Simulation summary

According to optB88-vdW, 1T-tin diselenide [#164] has a calculated widest band gap in the vicinity of the Fermi level of 0.286 eV and a calculated energy gap between occupied and unoccupied states of 0.286 eV. As measured, it has a band gap of 1.0 eV.